Calculated properties

WC predicts that a neutral missing titanium atom (site 1 of 2) in NASICON-type CaTi4P6O24 (35-atom cell) has a total spin magnetic moment of the cell of 4 Bohr magnetons and a largest atomic spin magnetic moment of 0.544 Bohr magnetons.
optB86b-vdW+U predicts that manganese-site bismuth in tetragonal manganese(II) sulfide (I-4m2) (1 in 16) has a total spin magnetic moment of the cell of 4 Bohr magnetons and a largest atomic spin magnetic moment of 4.461 Bohr magnetons.